Relaxed structures from a DFT study of interstitial Li at the C core of the 90° Shockley partial in SiC (F-43m)

They can include metastable forms and reference structures, such as a clean host or a free molecule. Learned potentials proposed many of the starting structures, and made any amorphous part.

The defect in the dipole's cell (C288LiSi288, net moment 1 μB), relaxed in r2SCAN:
577
Lattice="15.0888 -15.1411 0.0158 16.9147 15.1411 -0.0209 0 0 12.3218" pbc="T T T"
C 8.444 -7.881 0.011
Si 15.608 -7.257 0.006
C 15.638 -5.368 0.008
C 20.927 -5.383 0.011
Si 22.701 -4.785 0.025
Si 6.601 -4.694 0.007
Si 17.424 -4.74 0.008
C 17.514 -2.854 0.012
C 22.753 -2.905 0.035
C 27.861 -2.923 0.003
C 6.525 -2.804 0.003
C 12.188 -2.826 0.002
Si 2.879 -2.196 0.006
Si 14.024 -2.2 0.006
Si 19.304 -2.233 0.009
C 2.622 -0.309 0.028
C 14.278 -0.317 0.008
C 19.494 -0.343 0.015
Si 21.31 0.216 -0.002
Si 0.819 0.32 -0.001
Si 16.073 0.318 0.001
Si 6.052 0.362 0.015
C 16.273 2.207 0.003
C 27.277 2.158 -0.001
C 11.07 2.346 -0.006
Si 18.073 2.839 0.004
Si 12.822 2.897 0.002
C 18.153 4.731 0.002
C 23.549 4.691 0.023
C 12.868 4.763 0.006
Si 25.358 5.335 -0.002
Si 14.63 5.376 0.003
Si 19.947 5.356 0.006
C 9.342 7.244 -0.003
C 14.639 7.253 0.003
C 19.967 7.252 -0.001
Si 11.107 7.853 0.017
Si 16.402 7.886 -0.003
Si 21.755 7.889 0.002
C 11.087 9.715 0.041
C 16.368 9.773 -0.01
C 21.732 9.789 -0.009
Si 12.835 10.351 0.001
Si 18.131 10.408 -0.012
Si 24.521 -2.327 0.15
Si 10.909 0.501 0.14
Si 23.56 2.785 0.095
C 25.057 -0.502 0.569
Si 8.81 0.506 1.167
C 26.598 -0.495 1.303
C 9.407 -2.733 1.448
C 13.062 -12.935 1.54
Si 14.822 -12.295 1.546
C 14.742 -10.406 1.545
C 20.033 -10.367 1.531
Si 11.136 -9.804 1.547
Si 16.51 -9.772 1.546
C 11.131 -7.887 1.543
C 16.492 -7.886 1.546
C 21.778 -7.883 1.54
Si 12.931 -7.255 1.546
Si 18.263 -7.252 1.546
C 12.963 -5.354 1.548
C 18.289 -5.372 1.548
C 7.55 -5.298 1.544
Si 9.367 -4.661 1.506
Si 14.767 -4.732 1.55
C 20.139 -2.874 1.549
Si 26.97 -2.332 1.542
Si 11.333 -2.153 1.528
C 22.128 -0.392 1.52
Si 18.685 0.31 1.548
Si 30.199 0.311 1.51
C 3.264 2.228 1.53
C 13.644 2.217 1.544
C 18.947 2.199 1.543
C 8.448 2.32 1.466
Si 26.28 2.727 1.544
Si 15.421 2.848 1.546
Si 20.785 2.805 1.546
Si 4.985 2.904 1.515
Si 10.199 2.947 1.526
C 15.495 4.734 1.543
C 20.844 4.709 1.544
C 26.246 4.666 1.532
C 10.22 4.795 1.539
Si 6.699 5.403 1.509
Si 11.99 5.38 1.544
Si 17.274 5.367 1.542
C 17.292 7.257 1.538
C 22.667 7.254 1.544
Si 13.751 7.87 1.544
Si 19.071 7.891 1.538
C 13.721 9.745 1.543
C 19.044 9.786 1.531
Si 15.469 10.392 1.532
Si 20.822 10.431 1.53
C 15.383 12.277 1.519
Si 17.119 12.928 1.519
C 16.906 14.82 1.517
Si 23.549 -7.293 1.551
Si 7.545 -7.23 1.555
C 23.545 -5.447 1.56
Si 20.065 -4.757 1.55
Si 25.295 -4.838 1.617
C 3.828 -2.814 1.551
C 14.865 -2.84 1.555
Si 21.915 -2.283 1.563
Si 16.677 -2.208 1.552
Si 5.612 -2.144 1.565
C 5.34 -0.257 1.611
C 11.748 -0.301 1.592
C 16.883 -0.32 1.555
Si 3.486 0.343 1.561
Si 13.49 0.326 1.565
Si 22.65 5.334 1.567
C 11.992 7.242 1.553
C 25.266 -2.994 1.698
C 24.387 2.106 1.65
Si 23.898 0.224 1.832
C 9.087 -0.277 2.892
Si 27.418 0.262 2.941
Si 8.599 -2.104 3.021
C 29.295 -0.337 3
Si 21.326 0.262 3.048
Si 7.579 2.948 3.015
C 7.581 4.802 3.044
Si 14.474 12.914 3.046
C 15.721 -12.927 3.085
Si 17.47 -12.286 3.09
C 12.055 -10.422 3.083
C 17.399 -10.402 3.086
Si 13.839 -9.782 3.084
Si 19.153 -9.76 3.081
C 8.442 -7.884 3.091
C 13.825 -7.888 3.085
C 19.134 -7.889 3.084
Si 15.61 -7.257 3.086
Si 20.897 -7.275 3.083
Si 10.238 -7.231 3.081
C 15.644 -5.367 3.087
C 20.904 -5.418 3.089
C 10.255 -5.303 3.069
Si 22.671 -4.849 3.094
Si 12.079 -4.705 3.088
Si 17.43 -4.737 3.088
Si 6.653 -4.637 3.09
C 22.675 -3.025 3.094
C 27.857 -2.906 3.088
C 12.157 -2.807 3.099
C 17.527 -2.85 3.088
C 6.647 -2.67 3.089
Si 2.872 -2.198 3.085
Si 14.013 -2.193 3.098
Si 19.318 -2.226 3.088
C 2.632 -0.308 3.085
C 14.273 -0.309 3.124
C 19.525 -0.336 3.078
Si 0.835 0.322 3.067
Si 10.857 0.346 3.093
Si 16.073 0.323 3.107
C 11.013 2.237 3.062
C 16.277 2.212 3.087
C 21.655 2.154 3.102
C 27.253 2.163 3.052
C 5.823 2.352 3.067
Si 18.078 2.844 3.085
Si 29.042 2.819 3.052
Si 12.787 2.853 3.079
C 12.847 4.733 3.083
C 18.156 4.737 3.083
C 23.546 4.681 3.12
Si 25.354 5.329 3.08
Si 9.344 5.4 3.075
Si 14.619 5.361 3.083
Si 19.953 5.359 3.084
C 14.632 7.241 3.082
C 9.341 7.252 3.083
C 19.977 7.264 3.078
Si 11.11 7.845 3.098
Si 16.398 7.88 3.079
Si 21.771 7.908 3.08
C 11.096 9.697 3.12
C 16.365 9.767 3.072
C 21.763 9.83 3.071
Si 12.832 10.355 3.086
Si 18.128 10.405 3.069
C 18.033 12.293 3.06
Si 24.358 -2.352 3.25
Si 6.016 0.502 3.214
Si 23.533 2.754 3.179
C 23.847 -0.515 3.7
Si 8.106 0.512 4.251
C 22.31 -0.504 4.419
C 26.755 -0.382 4.515
C 13.046 -12.939 4.613
Si 14.815 -12.301 4.622
C 14.739 -10.41 4.625
C 20.032 -10.363 4.631
Si 11.154 -9.78 4.623
Si 16.508 -9.774 4.626
C 11.142 -7.873 4.619
C 16.491 -7.887 4.626
C 21.78 -7.88 4.623
Si 18.261 -7.254 4.624
Si 23.55 -7.284 4.639
Si 7.544 -7.23 4.631
Si 12.938 -7.248 4.623
C 12.971 -5.353 4.622
C 18.288 -5.376 4.628
C 23.548 -5.43 4.646
C 7.549 -5.301 4.629
Si 20.063 -4.767 4.628
Si 9.364 -4.663 4.621
Si 14.775 -4.73 4.627
C 20.136 -2.893 4.629
C 3.811 -2.832 4.619
C 14.88 -2.842 4.629
C 9.399 -2.736 4.619
Si 21.911 -2.332 4.618
Si 26.968 -2.276 4.614
Si 16.693 -2.206 4.63
Si 5.577 -2.145 4.626
C 16.925 -0.319 4.633
Si 3.424 0.335 4.644
Si 18.73 0.313 4.621
Si 30.164 0.307 4.561
C 3.257 2.229 4.62
C 13.631 2.221 4.626
C 18.945 2.205 4.626
C 8.438 2.321 4.551
Si 15.418 2.848 4.625
Si 20.772 2.818 4.626
Si 26.346 2.807 4.622
Si 4.981 2.91 4.619
Si 10.193 2.902 4.6
C 15.492 4.734 4.624
C 20.839 4.72 4.627
C 26.283 4.712 4.612
C 10.216 4.767 4.611
Si 22.646 5.345 4.639
Si 6.701 5.401 4.595
Si 11.985 5.368 4.625
Si 17.273 5.365 4.622
C 11.99 7.231 4.633
C 17.291 7.255 4.619
C 22.664 7.261 4.623
Si 13.75 7.864 4.623
Si 19.07 7.885 4.618
C 13.722 9.738 4.619
C 19.04 9.778 4.61
Si 15.467 10.394 4.609
Si 20.817 10.422 4.609
C 15.378 12.284 4.592
Si 17.117 12.93 4.595
C 16.899 14.823 4.578
Si 25.306 -4.83 4.673
C 25.285 -2.979 4.717
Si 11.289 -2.154 4.654
C 5.167 -0.283 4.68
C 11.562 -0.269 4.699
Si 13.419 0.34 4.656
C 24.564 2.141 4.717
Si 25.007 0.252 4.905
C 7.826 -0.284 5.961
C 10.272 -5.327 6.149
C 27.857 -2.921 6.149
Si 8.319 -2.137 6.093
C 19.629 -0.338 6.116
C 29.373 -0.341 6.114
Si 21.515 0.255 6.068
Si 27.579 0.259 6.057
C 21.695 2.157 6.14
C 27.278 2.158 6.148
C 5.875 2.257 6.144
Si 29.052 2.829 6.144
Si 7.588 2.936 6.103
C 7.58 4.791 6.13
Si 18.13 10.408 6.149
C 18.036 12.297 6.14
Si 14.479 12.905 6.131
C 15.713 -12.927 6.166
Si 17.462 -12.285 6.17
C 12.059 -10.414 6.164
C 17.398 -10.397 6.167
Si 13.842 -9.778 6.167
Si 19.151 -9.741 6.163
C 8.445 -7.879 6.171
C 13.826 -7.883 6.166
C 19.139 -7.868 6.165
Si 15.611 -7.254 6.167
Si 20.909 -7.253 6.164
Si 10.244 -7.239 6.16
C 15.646 -5.364 6.169
C 20.93 -5.38 6.171
Si 22.704 -4.785 6.186
Si 6.601 -4.693 6.168
Si 12.09 -4.715 6.162
Si 17.435 -4.734 6.169
C 22.759 -2.902 6.186
C 6.525 -2.803 6.164
C 12.19 -2.824 6.163
C 17.538 -2.845 6.169
Si 2.879 -2.195 6.167
Si 14.028 -2.198 6.167
Si 19.34 -2.223 6.164
C 2.622 -0.308 6.189
C 14.281 -0.314 6.169
Si 0.818 0.321 6.159
Si 16.078 0.322 6.16
Si 6.052 0.362 6.176
C 16.275 2.211 6.165
C 11.069 2.347 6.156
Si 18.079 2.842 6.163
Si 23.55 2.766 6.195
Si 12.821 2.899 6.165
C 18.154 4.733 6.165
C 23.551 4.69 6.174
C 12.867 4.764 6.168
Si 25.357 5.335 6.155
Si 9.345 5.389 6.15
Si 14.629 5.377 6.165
Si 19.95 5.352 6.166
C 9.341 7.244 6.161
C 14.638 7.254 6.164
C 19.969 7.251 6.161
Si 11.108 7.847 6.175
Si 16.402 7.887 6.159
Si 21.755 7.891 6.161
C 11.09 9.704 6.194
C 16.367 9.773 6.152
C 21.732 9.791 6.152
Si 12.833 10.351 6.156
Si 24.534 -2.33 6.305
Si 10.906 0.502 6.303
C 25.075 -0.504 6.68
Si 8.81 0.507 7.329
C 26.606 -0.5 7.441
C 9.408 -2.732 7.609
C 8.447 2.32 7.628
C 13.057 -12.936 7.698
Si 14.819 -12.296 7.706
C 14.742 -10.406 7.706
C 20.033 -10.365 7.692
Si 11.139 -9.801 7.705
Si 16.51 -9.771 7.707
C 11.134 -7.885 7.704
C 16.494 -7.884 7.707
C 21.778 -7.879 7.702
Si 12.933 -7.253 7.707
Si 23.547 -7.287 7.715
Si 7.547 -7.227 7.713
Si 18.266 -7.249 7.707
C 12.966 -5.352 7.708
C 18.296 -5.367 7.709
C 23.544 -5.437 7.726
C 7.551 -5.296 7.704
Si 9.368 -4.66 7.667
Si 14.772 -4.73 7.709
Si 20.073 -4.749 7.712
C 20.158 -2.866 7.71
C 3.828 -2.813 7.712
C 14.874 -2.838 7.712
Si 21.942 -2.265 7.723
Si 26.974 -2.335 7.693
Si 11.334 -2.151 7.689
Si 16.691 -2.206 7.706
Si 5.612 -2.144 7.726
C 22.189 -0.378 7.671
C 16.918 -0.319 7.691
Si 3.485 0.344 7.721
Si 13.491 0.328 7.723
Si 18.742 0.305 7.665
Si 30.185 0.31 7.66
C 3.264 2.229 7.692
C 13.644 2.219 7.705
C 18.964 2.196 7.698
Si 26.286 2.732 7.689
Si 15.422 2.849 7.706
Si 20.803 2.793 7.7
Si 4.985 2.906 7.676
Si 10.198 2.948 7.688
C 15.495 4.736 7.705
C 20.852 4.703 7.706
C 26.252 4.672 7.689
C 10.22 4.796 7.701
Si 22.654 5.341 7.71
Si 6.699 5.405 7.67
Si 11.99 5.381 7.707
Si 17.274 5.367 7.703
C 11.991 7.242 7.715
C 17.292 7.258 7.7
C 22.668 7.258 7.702
Si 13.749 7.872 7.705
Si 19.072 7.89 7.698
C 13.718 9.748 7.702
C 19.043 9.786 7.692
Si 15.466 10.394 7.691
Si 20.822 10.431 7.691
C 15.378 12.279 7.675
Si 17.115 12.929 7.677
C 16.897 14.821 7.672
Si 25.302 -4.849 7.768
C 25.285 -3.021 7.832
C 5.34 -0.257 7.773
C 11.749 -0.3 7.752
C 24.404 2.128 7.766
Si 23.989 0.242 7.95
C 9.088 -0.277 9.054
Si 27.417 0.253 9.106
C 15.719 -12.927 9.245
C 12.053 -10.425 9.244
C 17.399 -10.401 9.247
Si 13.838 -9.784 9.245
Si 19.154 -9.757 9.242
C 13.825 -7.889 9.245
C 19.137 -7.884 9.246
Si 15.609 -7.258 9.247
Si 20.902 -7.264 9.245
Si 10.241 -7.227 9.241
C 15.644 -5.368 9.247
C 10.257 -5.301 9.23
Si 12.08 -4.704 9.247
Si 17.43 -4.738 9.249
C 17.527 -2.852 9.247
C 27.858 -2.905 9.248
C 6.647 -2.67 9.25
Si 2.87 -2.198 9.245
Si 8.599 -2.104 9.181
C 2.629 -0.307 9.244
C 19.507 -0.344 9.217
C 29.297 -0.337 9.158
Si 21.314 0.211 9.208
Si 0.829 0.322 9.225
C 11.013 2.237 9.223
C 16.282 2.209 9.243
C 27.245 2.157 9.211
C 5.823 2.353 9.228
Si 18.083 2.837 9.238
Si 29.038 2.815 9.213
Si 12.788 2.854 9.24
Si 7.578 2.95 9.177
C 12.847 4.734 9.245
C 18.16 4.732 9.241
C 7.581 4.804 9.205
Si 25.368 5.341 9.236
Si 9.344 5.402 9.236
Si 14.618 5.362 9.244
Si 19.956 5.358 9.241
C 14.631 7.243 9.244
C 9.34 7.255 9.245
C 19.979 7.263 9.237
Si 16.397 7.881 9.239
Si 21.771 7.907 9.24
C 16.363 9.769 9.232
C 21.764 9.829 9.232
Si 12.831 10.357 9.246
Si 18.127 10.406 9.23
C 18.031 12.294 9.219
Si 14.474 12.915 9.206
Si 17.468 -12.285 9.251
C 8.447 -7.878 9.251
C 20.912 -5.403 9.253
Si 22.678 -4.812 9.262
Si 6.653 -4.636 9.25
C 22.7 -2.969 9.27
C 12.16 -2.806 9.258
Si 14.017 -2.193 9.254
Si 19.319 -2.233 9.25
C 14.283 -0.309 9.275
Si 10.859 0.347 9.254
Si 16.089 0.32 9.25
C 21.681 2.147 9.274
Si 23.575 2.822 9.267
C 23.556 4.709 9.272
Si 11.11 7.848 9.261
C 11.095 9.7 9.283
Si 24.424 -2.337 9.373
Si 6.016 0.503 9.375
C 24.318 -0.508 9.581
Si 8.106 0.512 10.412
C 26.841 -0.386 10.728
Si 30.163 0.305 10.725
Li 22.833 1.17 10.745
C 8.438 2.322 10.711
C 16.899 14.823 10.739
C 13.042 -12.941 10.776
Si 14.813 -12.302 10.784
C 14.737 -10.412 10.787
C 20.032 -10.362 10.792
Si 11.155 -9.783 10.785
Si 16.507 -9.775 10.787
C 11.141 -7.875 10.78
C 16.489 -7.89 10.788
C 21.781 -7.876 10.784
Si 12.937 -7.25 10.784
Si 18.259 -7.256 10.786
Si 23.55 -7.276 10.799
Si 7.546 -7.23 10.793
C 12.969 -5.354 10.783
C 18.282 -5.381 10.79
C 23.549 -5.42 10.808
C 7.549 -5.301 10.79
Si 20.054 -4.766 10.793
Si 25.307 -4.819 10.839
Si 9.364 -4.663 10.782
Si 14.772 -4.733 10.787
C 20.12 -2.905 10.798
C 3.81 -2.832 10.78
C 14.875 -2.844 10.788
C 9.4 -2.736 10.779
Si 21.893 -2.299 10.805
Si 26.986 -2.278 10.789
Si 11.291 -2.155 10.813
Si 16.686 -2.21 10.787
Si 5.577 -2.145 10.786
C 21.952 -0.496 10.77
C 5.166 -0.283 10.84
C 16.912 -0.323 10.787
Si 3.423 0.335 10.804
Si 13.426 0.338 10.812
Si 18.709 0.304 10.778
C 3.257 2.229 10.78
C 13.633 2.219 10.784
C 18.942 2.198 10.784
Si 15.42 2.844 10.782
Si 20.755 2.827 10.789
Si 26.353 2.801 10.787
Si 4.981 2.911 10.78
Si 10.194 2.902 10.76
C 15.493 4.732 10.783
C 20.84 4.721 10.787
C 26.28 4.707 10.775
C 10.216 4.768 10.771
Si 22.646 5.345 10.803
Si 6.701 5.404 10.756
Si 11.984 5.37 10.787
Si 17.274 5.363 10.781
C 11.99 7.235 10.797
C 17.291 7.253 10.778
C 22.665 7.259 10.785
Si 13.75 7.866 10.785
Si 19.07 7.885 10.777
C 13.721 9.74 10.782
C 19.04 9.778 10.77
Si 15.466 10.395 10.771
Si 20.816 10.422 10.77
C 15.377 12.285 10.755
Si 17.116 12.931 10.757
C 25.293 -2.967 10.885
C 11.567 -0.27 10.857
C 24.559 2.142 10.886
Si 25.091 0.211 11.049
C 7.826 -0.284 12.121
C 15.713 -12.928 12.327
Si 17.462 -12.285 12.33
C 12.058 -10.415 12.327
C 17.397 -10.398 12.328
Si 13.841 -9.779 12.328
Si 19.15 -9.742 12.324
C 13.823 -7.885 12.327
C 19.138 -7.87 12.327
Si 20.908 -7.254 12.326
Si 10.243 -7.24 12.322
C 10.27 -5.329 12.31
Si 12.088 -4.717 12.323
Si 8.319 -2.137 12.253
C 29.395 -0.341 12.294
Si 27.612 0.264 12.255
C 21.672 2.143 12.309
C 5.875 2.257 12.304
Si 29.053 2.831 12.309
Si 7.588 2.936 12.263
C 7.58 4.791 12.29
Si 9.345 5.389 12.309
C 18.037 12.297 12.301
Si 14.485 12.905 12.301
